compound  space group  case  theory  result
CrRh3  I4/mmm  (100) facet, 5.6 Å thick film  PBEsol  surface energy per unit area 2.84 J/m^2
CaPtPdGe2  I-4m2  -  HSE06  electronic DOS in a window of about ±0.4 eV centered on the Fermi energy 0.409 states/eV per atom